Calculated properties

We ran transition-state theory on PBE0-D3(BJ) on r2SCAN+rVV10 geometries on one H2O molecule in hydrogenated amorphous silicon carbonitride (a-SiCN:H, 21 at.% H, Si₄₆N₃₂C₂₆H₂₈ cell) (remark: not checked against measurements; the glass is a bond-switching model; may hold only below about 10^1 Pa; for the intact gas, which may also react with the glass; may be too low, as a cell with no path isn't counted; uncertain by an order of magnitude or more; a real film may be far more permeable; in some cells a lower path may be missing) and found that its log10 of the permeation coefficient in mol/(m·s·Pa) (low-pressure limit, 25 °C, median of 4 cells) is -31.7. We ran r2SCAN+rVV10 on a gain peak (mostly the scissor of NH2 bonded to Si) in the infrared difference spectrum (after less before, reacting groups only, field normal to the surface, 20 cm-1 line width) of the step N-H* + HfCl4 → N-HfCl3* + HCl on α-cristobalite SiO₂(101) surface with 4.9 NH₂/nm² (1.6 nm² cell) (remark: not checked against measurements; one of several forms of this termination; the product may have lower forms) and found that its integrated absorption intensity A gained per cell, as for one IR line of equal height is 46 km/mol. When an O atom (bonded to 4 In; 3.18 Å from the defect) at an O vacancy (charge +2; the missing O was bonded to 4 In; nearest metals In at 2.1 Å, In at 2.2 Å, In at 2.9 Å, In at 3.0 Å and In at 3.9 Å) in In₂O₃ with an amorphous structure is calculated with r2SCAN (remark: such values missed their lab check; a learned potential made the glass), the ¹⁷O QCC (C_Q) is -3.37 MHz and the ηQ is 0.43. When Al,F-codoped polar orthorhombic HfO₂ (Pca2₁) with Al on 6.25% of cation sites and F on 3.12% of anion sites (stress-free, one quasi-random Hf30Al2O62F2 cell) is calculated with PBEsol (remark: not checked against measurements), the cell length a is 5.234 Å, the cell length b is 4.999 Å and the cell length c is 5.033 Å. When the unimolecular decomposition HfOBr⁻ → Br⁻ + HfO in vacuum is calculated with ωB97M-V//ωB97X-D3(BJ) (remark: not checked against measurements), the dissociation energy at 0 K is 2.23 eV. When the reaction Sc(Me-amd)Cp2(g) + 3 Al(CH3)3(g) → Al3Sc(s) + 21/5 CpH(g) + 2 HCN(g) + 47/5 H2(g) (Me-amd: N,N'-dimethylacetamidinate) is calculated with rev-vdW-DF2 (remark: this method missed its lab check, putting depositions too far uphill), the ΔE_elec of reaction is 11.24 eV, the reaction Gibbs energy at 200 °C with all gaseous species at partial pressures of 1 bar is 3.42 eV, the reaction Gibbs energy at 300 °C with all gaseous species at partial pressures of 1 bar is 2.17 eV and the reaction Gibbs energy at 400 °C with all gaseous species at partial pressures of 1 bar is 0.91 eV. We ran LC-ωPBE-D3(BJ)/SMD//B3LYP-D4 on the aqueous cleavage of the Si-O bond of Si(OH)3-OSi(OH)3 (a cluster model of SiO2) by water (helped by NH4⁺) (3 further explicit waters, etchant at 1 mol/L, associative path) (remark: this method missed its lab check; the change with temperature is unreliable) and found that its log10 of the Eyring rate constant per bond (s⁻¹) at 80 °C and 1 M etchant is -1.3. When an O atom (bonded to 3 Al at 1.79 to 1.96 Å and 1 Hf at 2.39 Å; 1.9 Å into the amorphous Al2O3 from the interface) in a stack of bilayer of a-HfO₂ on top of a-Al₂O₃ is calculated with HSE06 (remark: one small model of the interface), the IAO atomic charge of oxygen in the electronic ground state is -0.87 e. We ran r2SCAN+rVV10 on wurtzite GaN alloyed with In at 16.7% of the cation sites ((0001) film at -2% biaxial strain, one quasi-random Ga40In8N48 cell) and found that its average effective coordination number of Ga is 4.0, its mean bond length of gallium atoms is 1.934 Å, its average effective coordination number of In is 4.0, its mean bond length of indium atoms is 2.101 Å, its average effective coordination number of N is 3.9 and its mean bond length of nitrogen atoms is 1.951 Å. When Nᵢ in β-Ga₂O₃ (in its lowest form at each charge) is calculated with DD-r2SCAN (remark: not checked against measurements), the Ω_rel at q = 0 is 10.2 Å^3. We ran PBE0-D4//rev-vdW-DF2 on the sublimation 2 WOCl4(s) → W2Cl8O2(g) (chain structure, space group I4, 1 formula unit per primitive cell) (remark: the same calculation in rev-vdW-DF2 missed its lab check on differences between like compounds) and found that its static sublimation energy without vibrational contributions is 170.1 kJ/mol and its subl. enthalpy (298 K) is 165.1 kJ/mol. We ran r2SCAN on a Zn atom (neighbours O at 1.91, 1.93 and 1.94 Å; nearest metal Ga at 2.79 Å; 1.96 Å from the defect) at an O vacancy (charge +1; the missing O was bonded to 1 In, 2 Ga and 1 Zn; nearest metals Ga at 1.9 Å, Zn at 2.0 Å, In at 2.3 Å, Ga at 2.5 Å and Ga at 3.1 Å) in amorphous phase of In-Ga-Zn-O with 1:2:1 cation stoichiometry (remark: not checked against measurements; a learned potential made the glass; the isotropic part lacks core polarization; this form is never the stable one in HSE06) and found that its isotropic value of the ⁶⁷Zn hyperfine A tensor is 72.9 MHz, its principal value of A(⁶⁷Zn) with the smallest magnitude is 64.1 MHz, its ⁶⁷Zn hyperfine tensor eigenvalue of second-largest magnitude is 64.8 MHz and its largest-magnitude ⁶⁷Zn A-tensor principal component is 89.6 MHz. When the aqueous cleavage of the Si-O bond of SiF3-OSiH3 (a cluster model of SiO2) by F⁻ with NH4⁺ (3 further explicit waters, etchant at 1 mol/L, its parts already together, associative path) is calculated with LC-ωPBE-D3(BJ)/SMD//B3LYP-D4 (remark: this method missed its lab check), the free energy of the pre-reaction complex with respect to the isolated reactants at 25 °C is 35.2 kJ/mol, the ΔG(INT1, adduct) at 25 °C relative to separated reactants is -24.7 kJ/mol, the Gibbs free energy change ΔG on going from the separated reactants to the second TS (Si–O bond formation) at 25 °C is -5.1 kJ/mol, the ΔG of the second intermediate vs. separated reactants (adduct, 25 °C) is -21.4 kJ/mol, the Gibbs energy ΔG of transition state 3 (involving 3 hydrogen transfers) at 25 °C referenced to the reactants at infinite separation is 6.7 kJ/mol and the G(INT3, adduct) − G(separated reactants) at 25 °C is -1.0 kJ/mol. We ran rev-vdW-DF2 on CHNH adsorbed on Al/Co-terminated CoAl(110) and found that its Bader net charge Q_ads is -1.02 e, its ΔΦ (after minus before adsorption) at one adsorbate per 0.91 nm² is -0.54 eV and its largest harmonic frequency of the adsorbed species is 3330 cm⁻¹. When the initial uptake of SiCl4 with no inhibitor on unpassivated Ge(100) with a p(2×2) asymmetric-dimer structure compared to a-SiO₂ with 4.1 OH sites per square nanometer (precursor at 10 Pa) is calculated with transition-state theory on r2SCAN+rVV10 (no better than guessing on published processes) (remark: this method missed its lab check on sticking probabilities; first steps on ideal surfaces, not a film's selectivity; one patch of a glass that a learned potential made; the reference surface relaxed to a lower form; the slab has a lower form; this approach missed its lab check on selectivity; uptake on bare Ge may be too low), the rate of uptake on bare germanium normalised to that on SiO₂ (log10 of the ratio, 400 °C) is 4.7. We ran rev-vdW-DF2//r2SCAN+rVV10 on H2 adsorbed on a full inhibitor layer of acetic acid (bound by AcOH → C2H3O2* + ½ H2; 7.6 per nm²) on clean Ru(0001) (1.57 nm² cell) (remark: r2SCAN+rVV10 missed its lab check on layers' densities and losses; includes a rearrangement of the surface) and found that its ΔE_ads for the molecularly adsorbed state (negative = stable) is -0.01 eV. When the gas-phase ion-pair formation e⁻ + CHClBr2 → CHBr2⁺ + Cl⁻ + e⁻ is calculated with PBE0-D3(BJ)//ωB97X-D3(BJ) (remark: not checked against measurements), the thermochemical onset at 0 K is 7.71 eV. We ran PBEsol on r2SCAN+rVV10 geometries on substitutional Si on the Al site at the 180° domain wall lying in the (11-20) plane of wurtzite AlN (the armchair inversion boundary, charge +1, one defect per 107 Å² of wall, wall moving held flat) (remark: not checked against measurements; uncorrected for its images' field, which can attract the wall) and found that its Eb (wall step through the defect, easier direction) is 2.417 eV, its barrier to the wall stepping through the defect in the less favorable direction is 2.417 eV, its overall DW propagation barrier across the defect site (easier direction) is 2.427 eV and its overall energy barrier for the domain wall to pass the defect, harder direction is 2.428 eV. When the gas-phase ion-pair formation e⁻ + GeMe2 → GeMe⁺ + CH3⁻ + e⁻ is calculated with r2SCAN-D4//ωB97X-D3(BJ) (remark: not checked against measurements; a structure keeps a stray imaginary mode), the thermochemical onset at 0 K is 9.78 eV. When an H atom (of a hydroxyl; nearest O at 0.976 and 2.21 Å; its O has Ga at 1.88 Å (which has 4 O), Zn at 2.09 Å (4 O), Zn at 2.12 Å (5 O)) at interstitial H (charge +1; as a hydroxyl; nearest metals Ga at 2.3 Å, Zn at 2.6 Å, Zn at 2.7 Å, Ga at 2.9 Å and In at 3.1 Å) in amorphous InGaZnO4 of low density (5.53 g/cm³) is calculated with HSE06 on r2SCAN geometries (remark: such values missed their lab check, which had only other elements; a learned potential made the glass), the ²H quadrupolar coupling constant (C_Q) is 0.267 MHz and the ηQ is 0.05. We ran PBE0-D3(BJ)/SMD//B3LYP-D4 on acidic Si–O hydrolysis (cluster: Si(OSiH₃)(OH)₂-OSiH₃, model for: SiO₂, etchant: aq. H₃O⁺) (3 further explicit waters, etchant at 1 mol/L, associative path) (remark: this method missed its lab check; probably too high, as the hydronium must stay beside the bond) and found that its ΔG‡(25 °C, largest rise from reactants or any earlier minimum) is 87.3 kJ/mol and its log10 of the Eyring rate constant per bond (s⁻¹) at 25 °C and 1 M etchant is -2.5. Experimentally, HfN (Fm-3m) has a work function of 3.7 eV. When the (110) surface plane of HfN [No. 225] (16.0 Å slab, relaxed in the 1×1 cell, cut between atomic planes 1.60 Å apart, with Hf and N outermost on both sides) is calculated with r2SCAN (remark: r2SCAN probably overstates the clean faces' magnetism), the WF is 3.88 eV. We ran r2SCAN+rVV10 on the reaction SiH4(g) → SiH3* + H* (dissociative adsorption; SiH3 goes to the Sn atom and H to the Si atom) at the two atoms of one dimer (bare Si and bare Sn) on bare Si(001)-2×1 surface (2.36 nm² cell) and found that its bond distance of the new Si-Sn bond in the product state is 2.57 Å and its bond distance of the new H-Si bond in the product state is 1.49 Å. When an ordered monolayer of the carboxylic acid C9H18O2 (R-COOH → RCOO* + H*, R = octyl, H* on a surface anion) on bare Cu2O(111) (4.84 molecules per nm², 3 per cell) is calculated with BEEF-vdW on rev-vdW-DF2 geometries (remark: not checked against measurements; a non-stoichiometric surface may be more stable; not every molecule is bonded to the surface; protons moved, so the layer isn't quite the equation's product; includes a rearrangement of the surface), the monolayer formation energy per molecule from the uncoated substrate and the vapor (negative values favorable) is -1.49 eV. When the reaction Rh(CH₂CHCH₂)(CH₂CCH₂)* → Rh(CH₂CHCH₂)* + CH₂CCH₂* on Si-terminated MnP-type RhSi(011) (axes b < a < c) is calculated with RPBE//rev-vdW-DF2 (remark: this method puts whole depositions too far uphill), the reaction energy with each species adsorbed separately is -0.11 eV. When the gas-phase reaction e + IrH(PF₃)₄ → Ir(PF₃)₄ + H⁺ + 2e is calculated with PBE0-D3(BJ)//ωB97X-D3(BJ) (remark: not checked against measurements), the thermochemical onset at 0 K is 17.11 eV. We ran LAK on r2SCAN geometries on an H atom (neighbours In at 1.73 Å (which has 3 O), In at 2.26 Å (5 O); nearest O at 2.44 and 3.11 Å) at an O vacancy holding two H (charge 0; as two H on metals; the missing O was bonded to 4 In; nearest metals In at 2.1 Å, In at 2.2 Å, In at 2.6 Å, In at 2.6 Å and In at 3.3 Å) in amorphous phase of In-Ga-Zn-O with 4:2:3 cation stoichiometry (remark: such values missed their lab check, which had only other elements; a learned potential made the glass) and found that its ²H quadrupolar coupling constant (C_Q) is 0.067 MHz and its ηQ is 0.15. When hydroxylated bixbyite Y₂O₃(111) (3.1 bridging OH nm⁻²) after exchange of 1.0 OH nm⁻² for Cl (1.94 nm² cell) is calculated with RPBE//r2SCAN+rVV10, the ΔV_vac relative to the unmodified surface, referenced to the bulk-like potential in the slab interior is 0.67 eV. When LiBaGe₂ [No. 62] (r2SCAN structure, axes b < a < c) is calculated with PBEsol + Boltzmann transport with a constant mean free path (remark: the same calculation in r2SCAN missed its lab check; the mean Hall coefficient's sign depends on the scattering that is assumed; so anisotropic that a polycrystal's value can lie far from the mean), the low-field ordinary Hall constant at 295 K for a field applied along the a direction (positive if hole-like) is -5.32 ×10⁻¹⁰ m³/C, the low-field ordinary Hall constant at 295 K for a field applied along the b direction (positive if hole-like) is -16.3 ×10⁻¹⁰ m³/C, the initial slope dρ_H/dB of the ordinary Hall resistivity at 295 K for B ∥ c (negative if electron-like) is -0.658 ×10⁻¹⁰ m³/C and the 295 K ordinary Hall coeff. (low field, avg. over directions, − for electrons, + for holes) is -7.43 ×10⁻¹⁰ m³/C. We ran DD-RSH-CAM on K_Hf in monoclinic HfO₂ [No. 14] and found that its nearest-neighbour K–O distance, charge state -3 is 2.31 Å and its off-center distance of the K dopant, charge state -3 is 0.11 Å. When an α-In2Se3-type monolayer of Ga2Se3 (at +4% biaxial strain, relaxed from a polar start, fourfold metal below and sixfold above) is calculated with r2SCAN+rVV10 (remark: not checked against measurements; another form is lower than the polar one), the smallest Ga-Se separation for Ga atoms having 4 neighbors is 2.33 Å, the d_max(Ga–Se) for 4-coordinated Ga is 2.51 Å, the smallest Ga-Se separation for Ga atoms having 6 neighbors is 2.56 Å and the d_max(Ga–Se) for 6-coordinated Ga is 2.76 Å. When MoCl5 adsorbed on a full inhibitor layer of ethanol (bound by EtOH + OH* → C2H5O* + H2O; 4.1 per nm²) on amorphous TiO₂ surface bearing 4.1 OH groups per nm² (1.46 nm² cell) is calculated with transition-state theory on r2SCAN+rVV10 (remark: not checked against measurements; one patch of a glass that a learned potential made; with estimated vibrations), the log10 of the pre-exponential factor for molecular desorption in s⁻¹ at 400 °C is 18.6 and the log10 of the molecular desorption rate constant in s⁻¹ at 550 °C is 9.7.